Calculated properties

We ran PBE on a (10$\bar{1}$0) slab of Pd$_{6}$Ge$_{2}$Si in #189 (slab thickness = 17.4 Å) and found that its mean distance to the nearest neighbour is 2.511 Å, its distance between the film's outermost nuclei is 15.71 Å and its shortest distance between two atoms is 2.422 Å.

When a (110) slab of B20 NiSi (slab thickness = 9.5 Å) is calculated with PBEsol, the mean distance to the nearest neighbour is 2.293 Å, the distance between the film's outermost nuclei is 9.009 Å and the shortest distance between two atoms is 2.245 Å.

When an isolated sheet of CdGeI$_{4}$ in #6 (1-layer-thick film) is calculated with PBE+D3(BJ), the mean distance to the nearest neighbour is 3.006 Å, the height between the outermost atoms is 3.526 Å, the lattice constant a is 4.236 Å and the lattice constant b is 7.308 Å.

When an isolated sheet of 1T'-TaTe$_{2}$ in #12 (2-layer stack) is calculated with r2SCAN+D3(BJ), the mean distance to the nearest neighbour is 2.738 Å, the height between the outermost atoms is 10.80 Å and the mean spacing of the layers is 6.781 Å.

When a (10$\bar{1}$1) slab of Sn$_{4}$As$_{3}$ in #166 (slab thickness = 10.7 Å) is calculated with PBE, the mean distance to the nearest neighbour is 2.766 Å, the distance between the film's outermost nuclei is 10.03 Å and the shortest distance between two atoms is 2.721 Å.

When a (11$\bar{2}$0) slab of RuMo in #166 (slab thickness = 9.7 Å) is calculated with PBE, the mean distance to the nearest neighbour is 2.617 Å, the distance between the film's outermost nuclei is 7.972 Å and the shortest distance between two atoms is 2.562 Å.

When a (111) slab of body-centered cubic Mo (slab thickness = 7.2 Å) is calculated with PBEsol, the mean distance to the nearest neighbour is 2.570 Å, the distance between the film's outermost nuclei is 5.883 Å and the shortest distance between two atoms is 2.481 Å.

When a (010) slab of HfMoP$_{2}$ in #44 (slab thickness = 5.1 Å) is calculated with PBE, the mean distance to the nearest neighbour is 2.446 Å, the distance between the film's outermost nuclei is 3.465 Å and the shortest distance between two atoms is 2.396 Å.

We ran PBEsol on a (010)-oriented film of FeNiB$_{2}$ (thickness ≈ 9 Å, indices referred to the ordered cell, Pd substituted for the outermost Fe) and found that its mean distance to the nearest neighbour is 1.929 Å, its height between the outermost atoms is 7.894 Å and its distance from a replaced site to the nearest atom of the rest of the film is 2.127 Å.

We ran PBE on a (001) slab of ordered Hf$_{0.2}$Ti$_{0.8}$N in #71 (slab thickness = 22.9 Å) and found that its mean distance to the nearest neighbour is 2.102 Å, its distance between the film's outermost nuclei is 21.37 Å and its shortest distance between two atoms is 2.009 Å.

We ran PBE+D3(BJ) on an isolated sheet of ZrTiSe$_{2}$Te$_{2}$ in #6 (1-layer-thick film) and found that its mean distance to the nearest neighbour is 2.653 Å, its height between the outermost atoms is 3.420 Å, its lattice constant a is 3.689 Å and its lattice constant b is 6.436 Å.

When a (110) slab of L10 CoPt (slab thickness = 7.5 Å) is calculated with PBEsol, the mean distance to the nearest neighbour is 2.535 Å, the distance between the film's outermost nuclei is 5.613 Å and the shortest distance between two atoms is 2.521 Å.